DFT results

Compound & Symmetry & Case & Method & Remark & Wavenumber of the lowest-lying optical phonon at the Brillouin zone centre (negative if imaginary) [1/cm] \\
\hline
Ba$_{4}$Au$_{2}$BiP & Pmmm & - & PBEsol & - & 29.69 \\
Y$_{2}$FeNiGe$_{4}$ & Amm2 & - & PBEsol & - & 43.70 \\
CaPb2Nb3O9 & P-3m1 & - & MACE-MPA-0 (machine-learned potential) & - & -117.5 \\
ZnHgSe$_{2}$ & P-4m2 & - & Stillinger-Weber (force field) & - & 47.47 \\
Mg$_{3}$NiAu$_{2}$ & P4/mmm & - & PBEsol & - & 61.98 \\
ScTi2B6 & P6/mmm & - & PBEsol & - & 283.9 \\
AgBaOH & P4/nmm & - & MACE-MPA-0 (machine-learned potential) & - & -198.9 \\
DyLuNi$_{2}$Ga$_{4}$ & Amm2 & - & MACE-MPA-0 (machine-learned potential) & not the ground state & 75.82 \\
C$_{2}$H$_{6}$O$_{6}$ & P2$_{1}$/c & - & r2SCAN+D3(BJ) & - & 67.01 \\
CsBi$_{2}$NbSe$_{6}$ & C2/m & - & SevenNet-l3i5 (machine-learned potential) & doubtful: it relaxed to a cell whose proportions differ from the given one's by over 8% & 22.39 \\
Cs$_{2}$PbF$_{2}$I$_{4}$ & I4/mmm & - & PET-MAD-S 1.6 (machine-learned potential) & - & -35.61 \\
C$_{10}$H$_{18}$Br$_{2}$N$_{4}$S$_{2}$Sn & P-1 & pressurized to 6 GPa & PET-OMAD-S+D3(BJ) (machine-learned potential) & - & 77.30 \\
NbMn$_{4}$Mo$_{5}$ & P4/mmm & - & PET-OMat-S (machine-learned potential) & - & 56.73 \\
BaSrAu$_{2}$S$_{2}$H$_{2}$ & P4mm & - & PET-MAD-S 1.6 (machine-learned potential) & - & -83.82 \\
Co$_{2}$Ru$_{2}$NiAg & Amm2 & - & SevenNet-0 (machine-learned potential) & - & 84.72 \\
RbTlSc$_{2}$S$_{4}$ & P-6m2 & - & PET-MAD-S 1.6+D3(BJ) (machine-learned potential) & - & 42.32 \\
In5Te6 & C2/m & - & PBEsol & - & 42.84 \\
WV$_{2}$C & Cmcm & - & MACE-MPA-0 (machine-learned potential) & - & 77.46 \\
BaB$_{2}$PbO$_{6}$ & R-3 & - & N12 & - & 81.50 \\
C$_{10}$H$_{10}$Fe & P2$_{1}$/c & pressurized to 2 GPa & r2SCAN+D3(BJ) & - & 58.79 \\
SrNbF$_{6}$ & Fm-3m & - & LDA & - & -25.83 \\
V$_{11}$Ni & Immm & - & PBEsol & - & 152.6 \\
Hf2NbSn & Cmcm & - & PBEsol & - & 74.66 \\
Nb$_{4}$PbC$_{2}$ & R-3m & - & PBEsol & - & 38.19 \\